First-principles data

a-SiO₂ (normal density, bond-switching model), one NH3 molecule
functional: rev-vdW-DF2 on r2SCAN+rVV10 geometries
remark: not checked against measurements; the glass is a bond-switching model
incorporation energy at the lowest-energy site (relative to the isolated gas species, negative if bound, median of 5 supercells): -0.73 eV

porous low-k organosilicate glass (SiCOH) with two methyl groups per three Si atoms (simulated as Si₂₇C₁₈O₄₅H₅₄), one HF molecule
functional: PBE0-D3(BJ) on r2SCAN+rVV10 geometries
remark: not checked against measurements; the glass is a bond-switching model
incorporation energy at the lowest-energy site (relative to the isolated gas species, negative if bound, median of 5 supercells): -0.46 eV

amorphous organosilicate dielectric (SiCOH) containing one -CH3 group per silicon atom (simulated as Si₂₂C₂₂O₃₃H₆₆), one triplet O2 molecule
functional: r2SCAN on r2SCAN+rVV10 geometries
remark: not checked against measurements; the glass is a bond-switching model; the search can miss sites where the gas takes an electron or reacts
incorporation energy at the lowest-energy site (relative to the isolated gas species, negative if bound, median of 5 supercells): -0.06 eV

Si₄₀O₄₀N₁₈C₁₀H₁₄ model of amorphous SiOCN with 11 at.% hydrogen, one CO2 molecule
functional: PBE0-D3(BJ) on r2SCAN+rVV10 geometries
remark: not checked against measurements; the glass is a bond-switching model; for the intact gas, which may also react with the glass
incorporation energy at the lowest-energy site (relative to the isolated gas species, negative if bound, median of 5 supercells): -0.49 eV

HfSiO₄ (amorphous), one N2 molecule
functional: r2SCAN on r2SCAN+rVV10 geometries
remark: not checked against measurements; a learned potential made the glass
incorporation energy at the lowest-energy site (relative to the isolated gas species, negative if bound, median of 5 supercells): -0.04 eV

borophosphosilicate glass (Si₂₈B₆P₄O₇₅, B:P:Si = 3:2:14), one N2 molecule
functional: r2SCAN on r2SCAN+rVV10 geometries
remark: not checked against measurements; the glass is a bond-switching model
incorporation energy at the lowest-energy site (relative to the isolated gas species, negative if bound, median of 5 supercells): 0.00 eV

amorphous sp²-BN, one N2 molecule
functional: r2SCAN+rVV10
remark: not checked against measurements; the glass is a bond-switching model; for the intact gas, which may also react with the glass
incorporation energy at the lowest-energy site (relative to the isolated gas species, negative if bound, median of 5 supercells): -0.30 eV
E_sol + ΔZPE (lowest-energy site, free-gas reference, negative if bound, median of 5 cells): -0.27 eV

organosilicate glass (SiCOH) with one methyl group to three Si (modelled as Si30C10O55H30), one Kr atom
functional: rev-vdW-DF2 on r2SCAN+rVV10 geometries
remark: not checked against measurements; the glass is a bond-switching model
incorporation energy at the lowest-energy site (relative to the isolated gas species, negative if bound, median of 5 supercells): -0.24 eV

Si₃₆O₇₅H₆ model of amorphous SiO₂ with a 1:6 OH-to-Si ratio, one N2 molecule
functional: PBE0-D3(BJ) on r2SCAN+rVV10 geometries
remark: not checked against measurements; the glass is a bond-switching model
incorporation energy at the lowest-energy site (relative to the isolated gas species, negative if bound, median of 5 supercells): -0.29 eV

P-doped amorphous SiO2 (PSG) with eight Si atoms for every P atom (simulation cell Si₃₂P₄O₇₄), one CO2 molecule
functional: r2SCAN+rVV10
remark: not checked against measurements; the glass is a bond-switching model
incorporation energy at the lowest-energy site (relative to the isolated gas species, negative if bound, median of 5 supercells): -0.49 eV
E_sol + ΔZPE (lowest-energy site, free-gas reference, negative if bound, median of 5 cells): -0.47 eV

organosilicate glass (SiCOH) with CH2 as a quarter of its bridges (modelled as Si32C16O48H32), one triplet O2 molecule
functional: PBE0-D3(BJ) on r2SCAN+rVV10 geometries
remark: not checked against measurements; the glass is a bond-switching model; the search can miss sites where the gas takes an electron or reacts
incorporation energy at the lowest-energy site (relative to the isolated gas species, negative if bound, median of 5 supercells): -0.22 eV

a-SiC:H with 42 at.% H (modeled as Si₄₀C₄₄H₆₀), one Xe atom
functional: r2SCAN on r2SCAN+rVV10 geometries
remark: not checked against measurements; the glass is a bond-switching model
incorporation energy at the lowest-energy site (relative to the isolated gas species, negative if bound, median of 5 supercells): 1.00 eV

amorphous silicon oxycarbide with 9% C and no H (modelled as Si42C10O64), one H2 molecule
functional: rev-vdW-DF2 on r2SCAN+rVV10 geometries
remark: not checked against measurements; the glass is a bond-switching model
incorporation energy at the lowest-energy site (relative to the isolated gas species, negative if bound, median of 5 supercells): -0.14 eV

hydrogenated amorphous silicon, with 10% H (modelled as H12Si108), one CO2 molecule
functional: PBE0-D3(BJ) on r2SCAN+rVV10 geometries
remark: not checked against measurements; a learned potential made the glass; for the intact gas, which may also react with the glass
incorporation energy at the lowest-energy site (relative to the isolated gas species, negative if bound, median of 5 supercells): -0.16 eV

Si₄₄N₆₂H₂₆ model of a-SiN:H with 20% hydrogen content, one Ne atom
functional: rev-vdW-DF2 on r2SCAN+rVV10 geometries
remark: not checked against measurements; the glass is a bond-switching model
incorporation energy at the lowest-energy site (relative to the isolated gas species, negative if bound, median of 5 supercells): 0.03 eV

Si₃N₄ (amorphous), one N2 molecule
functional: r2SCAN+rVV10
remark: not checked against measurements; a learned potential made the glass; for the intact gas, which may also react with the glass
incorporation energy at the lowest-energy site (relative to the isolated gas species, negative if bound, median of 5 supercells): 1.17 eV
E_sol + ΔZPE (lowest-energy site, free-gas reference, negative if bound, median of 5 cells): 1.24 eV

hydrogenated amorphous silicon carbonitride (a-SiCN:H, 21 at.% H, Si₄₆N₃₂C₂₆H₂₈ cell), one CO molecule
functional: rev-vdW-DF2 on r2SCAN+rVV10 geometries
remark: not checked against measurements; the glass is a bond-switching model; for the intact gas, which may also react with the glass; in some cells counted from a lower form of the glass
incorporation energy at the lowest-energy site (relative to the isolated gas species, negative if bound, median of 5 supercells): -0.31 eV

a-C:H with 36 at.% H (modeled as C₉₆H₅₄), one Ne atom
functional: rev-vdW-DF2 on r2SCAN+rVV10 geometries
remark: not checked against measurements; the glass is a bond-switching model
incorporation energy at the lowest-energy site (relative to the isolated gas species, negative if bound, median of 5 supercells): -0.12 eV

Si₂₈B₂₄N₅₄C₈H₁₀ model of amorphous SiBCN with 8 at.% hydrogen, one Kr atom
functional: r2SCAN+rVV10
remark: not checked against measurements; the glass is a bond-switching model; in some cells counted from a lower form of the glass
incorporation energy at the lowest-energy site (relative to the isolated gas species, negative if bound, median of 5 supercells): -0.32 eV
E_sol + ΔZPE (lowest-energy site, free-gas reference, negative if bound, median of 5 cells): -0.31 eV

Si₂N₂O (amorphous), one Ne atom
functional: r2SCAN on r2SCAN+rVV10 geometries
remark: not checked against measurements; a learned potential made the glass
incorporation energy at the lowest-energy site (relative to the isolated gas species, negative if bound, median of 5 supercells): 0.04 eV

Si₄O₅N₂ (amorphous), one Xe atom
functional: r2SCAN on r2SCAN+rVV10 geometries
remark: not checked against measurements; a learned potential made the glass
incorporation energy at the lowest-energy site (relative to the isolated gas species, negative if bound, median of 5 supercells): 0.70 eV